Simulation summary

We ran PBE on Sc<sub>2</sub>GaInN<sub>4</sub> (space group R3m, No. 160) and found that its average volume per atom is 14.3 Å³/atom.
When PbHgSSe (space group P3m1) is calculated with PET-MAD-S 1.6 (machine-learned potential) (remark: without LO-TO splitting), the highest-frequency Γ mode without LO–TO splitting is 248 cm-1.